r2SCAN+rVV10 gives the reaction Ru(CO)3(dmbd·H)* + H2 → Ru(CO)2(dmbd·H)(H2)* + CO on methylated amorphous SiO2 (a model of SiOCH), with 2.8 Si-CH3 and 1.4 OH per nm², carrying the product of O-H* + Ru(dmbd)(CO)3 → O-Ru(CO)3(dmbd·H)* (in-plane cell area 1.45 nm²) (remark: one patch of a glass that a learned potential made; the slab may have a lower form) a length of the new Ru-H bond in the product of 1.81 Å.
r2SCAN+rVV10 gives the reaction Ru(dmbd)(CO)2* + H2 → Ru(dmbd)(CO)(H2)* + CO on amorphous HfO₂ (6.7 OH/nm²) after the reaction Ru(dmbd)(CO)₃ → Ru(dmbd)(CO)₂* + CO (in-plane cell area 1.19 nm²) (remark: one patch of a glass that a learned potential made; the precursor's own reaction is doubtful) a length of the new Ru-H bond in the product of 1.78 Å.